HSE06 hybrid DFT run on HInSe2 [Pc, #7] finished: theoretical band gap = 1.50 eV
r2SCAN meta-GGA run on Am6Ge2MnS14 [P3, #143] finished: theoretical electronic band gap Eg with SOC included = 0.00 eV
r2SCAN meta-GGA run on AlFe2Mn [Immm, #71] finished: plasma frequency = 2.33 eV, root mean square (RMS) electron velocity on the Fermi surface = 2.14 ×10⁵ m/s, ρ0λ product = 20.6 ×10⁻¹⁶ Ω m², minimum plasma energy ħω_p = 1.41 eV, max. plasma freq. = 3.12 eV, electrical resistivity times electron mean free path (ρ·λ) for transport along the best axis = 12.3 ×10⁻¹⁶ Ω m²
r2SCAN meta-GGA run on BaMg2PtZn [I4mm, #107] finished: hyperbolic bandwidth = 0.00 eV, average interband dielectric loss factor ε″ over the 800–2500 nm band = 47
r2SCAN meta-GGA run on AlBaSnZn2 [I4mm, #107] finished: number of electrons in occupied 5p states per Ba atom = 6.0, occupied Ba 5p band centre relative to EF = -13.46 eV, number of electrons in occupied 3d states per Zn atom = 10, occupied Zn 3d band centre relative to EF = -7.36 eV, number of electrons in occupied 3p states per Al atom = 3.0, occupied Al 3p band centre relative to EF = -2.36 eV
r2SCAN meta-GGA run on Eu3Au [Pnma] finished: magnetization = 1.93 T, spin polarization ratio at the Fermi level = 53 %
r2SCAN+U+rVV10 shifted to the HSE06 gap run on TlYVCl6 [P-31c] finished: long-wavelength index of refraction = 1.80, electronic part of the relative permittivity (εel) = 3.23, n at 589 nm = 1.83, long-wavelength Δn = 0.001, birefringence at a wavelength of 589 nm = 0.001, νd = 30
r2SCAN meta-GGA run on C3Cr2Y2 [C2/m, #12] finished: electric field gradient (EFG) Vzz at yttrium nuclei = 5.80 ×10²¹ V/m², asymmetry parameter of the electric field gradient at Y = 0.64, electric field gradient (EFG) Vzz at chromium nuclei = -7.32 ×10²¹ V/m², asymmetry parameter of the electric field gradient at Cr = 0.31, Cr quadrupolar coupling constant CQ (absolute value) = 26.6 MHz, highest-frequency Cr NQR line = 13.5 MHz
r2SCAN meta-GGA run on GaMgSc3 [Cmcm, #63] finished: magnetization = 0.091 T, spin polarization ratio at the Fermi level = -8 %
r2SCAN meta-GGA run on Zr5In3S [P63/mcm] finished: abs. cross section per particle volume (small sphere in water, 400–700 nm) = 16 μm²/μm³, abs. cross section per particle volume (small sphere in water, 700–1350 nm) = 4.8 μm²/μm³
r2SCAN meta-GGA run on Ag4Mg4Sr3 [Immm, #71] finished: elastic constant C44 = 13.3 GPa, elastic constant C55 = 14.0 GPa, elastic constant C66 = 30.5 GPa
r2SCAN meta-GGA run on Hf2Ir [Fd-3m] finished: number of electrons in occupied 5d states per Hf atom = 3.0, occupied Hf 5d band centre relative to EF = -2.53 eV, number of electrons in occupied 5d states per Ir atom = 7.9, occupied Ir 5d band centre relative to EF = -3.32 eV